First-principles data

r2SCAN gives Ti4AgC3 (space group P63/mmc) a nearest neighbours (Ti–C) of 2.06 Å and a nearest neighbours (Ti–Ag) of 2.96 Å. r2SCAN predicts that rhombohedral F6TcZn (space group R-3) has a nearest neighbours (Tc–F) of 1.94 Å and a nearest neighbours (Zn–F) of 2.02 Å. r2SCAN predicts that LaCuAl (space group Pnma) has a nearest neighbours (Cu–Al) of 2.51 Å and a nearest neighbours (La–Cu) of 3.00 Å. r2SCAN predicts that cubic GaGeRh (space group F-43m) has a nearest neighbours (Rh–Ga) of 2.54 Å and a nearest neighbours (Rh–Ge) of 2.54 Å. r2SCAN+U+rVV10 predicts that (NH3OH)2TiF6·2H2O (space group P21/c) has a nearest neighbours (H–O) of 0.98 Å, a nearest neighbours (N–H) of 1.03 Å, a nearest neighbours (H–F) of 1.70 Å and a nearest neighbours (Ti–F) of 1.86 Å. r2SCAN predicts that orthorhombic Ni2SiY (space group Pnma) has a nearest neighbours (Ni–Si) of 2.35 Å and a nearest neighbours (Y–Ni) of 2.78 Å. r2SCAN predicts that rhombohedral Mn3Na4NiS8 (space group R-3m) has a nearest neighbours (Mn–S) of 2.42 Å, a nearest neighbours (Ni–S) of 2.45 Å and a nearest neighbours (Na–S) of 2.78 Å. r2SCAN predicts that orthorhombic AlFe3V2 (space group Cmmm) has a nearest neighbours (V–Fe) of 2.45 Å and a nearest neighbours (Fe–Al) of 2.51 Å. r2SCAN gives orthorhombic InY6Zn2 (space group Immm) a nearest neighbours (Zn–Zn) of 2.50 Å, a nearest neighbours (Y–Zn) of 2.86 Å and a nearest neighbours (Y–In) of 3.16 Å. r2SCAN predicts that rhombohedral Al3Pd4 (space group R-3) has a nearest neighbours (Pd–Al) of 2.59 Å and a nearest neighbours (Pd–Pd) of 2.66 Å. r2SCAN predicts that CsLiCdF4 (space group P21/m) has a nearest neighbours (Li–F) of 1.79 Å, a nearest neighbours (Cd–F) of 2.18 Å and a nearest neighbours (Cs–F) of 2.77 Å. r2SCAN predicts that MgCu4Au (space group F-43m) has a nearest neighbours (Cu–Cu) of 2.43 Å, a nearest neighbours (Cu–Au) of 2.85 Å and a nearest neighbours (Mg–Cu) of 2.85 Å. r2SCAN gives monoclinic ordered IrGe0.5Si0.5 (space group P21/c) a nearest neighbours (Ir–Si) of 2.37 Å and a nearest neighbours (Ir–Ge) of 2.51 Å. r2SCAN predicts that C36 Co2Ta has a nearest neighbours (Co–Co) of 2.35 Å and a nearest neighbours (Ta–Co) of 2.78 Å. r2SCAN+rVV10 predicts that trigonal S6SrU2 (space group P-31m) has a nearest neighbours (U–S) of 2.61 Å and a nearest neighbours (Sr–S) of 3.02 Å. r2SCAN+U gives tetragonal Cr3O16RuSr8 (space group I422) a nearest neighbours (Cr–O) of 1.88 Å, a nearest neighbours (Ru–O) of 1.92 Å and a nearest neighbours (Sr–O) of 2.46 Å. r2SCAN predicts that hexagonal Ni5Si3 (space group P63/mcm) has a nearest neighbours (Ni–Si) of 2.27 Å and a nearest neighbours (Ni–Ni) of 2.33 Å. r2SCAN gives hexagonal AuCd3 (space group P63cm) a nearest neighbours (Au–Cd) of 2.78 Å. r2SCAN gives Y2Co3Al (space group R-3m) a nearest neighbours (Co–Co) of 2.58 Å, a nearest neighbours (Co–Al) of 2.64 Å and a nearest neighbours (Y–Co) of 3.01 Å. r2SCAN gives orthorhombic MnNi5Pt2 (space group Pbam) a nearest neighbours (Ni–Pt) of 2.55 Å and a nearest neighbours (Mn–Ni) of 2.58 Å. r2SCAN predicts that RbCoH3 (space group P63/mmc) has a nearest neighbours (Co–H) of 1.68 Å and a nearest neighbours (Rb–H) of 2.97 Å. r2SCAN predicts that tetragonal AlSnSrZn2 (space group I4mm) has a nearest neighbours (Zn–Al) of 2.60 Å, a nearest neighbours (Al–Sn) of 2.73 Å and a nearest neighbours (Sr–Al) of 3.42 Å. r2SCAN+rVV10 gives rhombohedral AsFrPb (space group R3m) a nearest neighbours (Pb–As) of 2.84 Å and a nearest neighbours (Fr–As) of 3.54 Å. r2SCAN+rVV10 gives monoclinic SrSn2Cl6·5H2O (space group C2/c) a nearest neighbours (O–H) of 0.97 Å, a nearest neighbours (H–Cl) of 2.17 Å, a nearest neighbours (Sr–O) of 2.50 Å and a nearest neighbours (Sn–Cl) of 2.61 Å.